Calculations on a (11-20) thin film of ScInAl (~14 Å thick, outermost Al replaced by Ga) with HSE yield a work function φ of 4.21 eV.

With HISS, we obtain for the (001) surface of ZrAuAl2 (Cmcm) (13.4 Å film) a work function φ of 4.31 eV.

Calculations on a (100)-oriented surface of ZrAl2Si (I4/mmm, no. 139) (5.7 Å thick layer) with r²SCAN yield a work function φ of 4.54 eV.

With HSE12s, we obtain for a (11-20)-oriented surface of Fe2Co2Ni (R3m, no. 160) (3.7 Å thick layer) a work function φ of 3.68 eV.

Calculations on a (11-20)-oriented surface of ordered ScP0.5As0.5 (R-3m, no. 166) (5.6 Å thick layer) with r2SCAN+D3(BJ)+SOC yield a work function φ of 4.30 eV.

Calculations on the (110) surface of NbRu5Si4 (P4/mmm) (8.2 Å film) with r²SCAN yield a work function φ of 4.79 eV.

Calculations on a (110)-oriented surface of RhSn4 (Ccce, no. 68) (5.5 Å thick layer) with HSE yield a work function φ of 4.49 eV.

Calculations on the (11-20) surface of W2RuIr4Cu (P3m1) (5.5 Å film) with HSE yield a work function φ of 4.71 eV.

Calculations on a (10-10) thin film of Zr6AlAs2 (~13 Å thick, indexed on the ordered crystal's axes, outermost Zr replaced by Hf) with DFT-LDA yield a work function φ of 3.89 eV.

Calculations on the (100) surface of YZrGe (P4/nmm) (4.1 Å film) with HSE12s yield a work function φ of 3.12 eV.

With r²SCAN, we obtain for a (001)-oriented surface of Ba3Ag4Sn2 (C2/m, no. 12) (9.3 Å thick layer) a work function φ of 3.48 eV.

With r²SCAN, we obtain for a (001)-oriented surface of Ag8Al (I4/mmm, no. 139) (8.1 Å thick layer) a work function φ of 4.28 eV.

Calculations on a (110)-oriented surface of ZrAuZn2 (F-43m, no. 216) (6.8 Å thick layer) with r²SCAN yield a work function φ of 4.23 eV.

Calculations on a (10-10)-oriented surface of AgGa3Al (P63mc, no. 186) (5.1 Å thick layer) with r²SCAN yield a work function φ of 4.23 eV.

Calculations on a (10-10)-oriented surface of ScAgGe (P-62m, no. 189) (13.8 Å thick layer) with r²SCAN yield a work function φ of 3.79 eV.

Calculations on a (110)-oriented surface of Mn3Pt2Ni5 (Pmmm, no. 47) (6.3 Å thick layer) with DFT-LDA yield a work function φ of 5.02 eV.